{"compound": "amorphous phase of InGaZnO4 (3 K/ps quench)", "system": "In atom (bonded to 6 O; to 5 O without the defect; 3.35 Å from the defect) at interstitial H (charge -1; as H on metal; nearest metals Zn at 1.6 Å, In at 1.8 Å, In at 3.4 Å, In at 3.4 Å and Zn at 3.4 Å)", "method": "r²SCAN", "remark": "such values missed their lab check, which had only other elements; a learned potential made the glass; usually not the lowest form at this charge; includes a lasting rearrangement of the glass", "¹¹⁵In NMR quadrupolar coupling parameter C_Q [MHz]": 284, "quadrupolar asymmetry parameter ηQ": 0.48}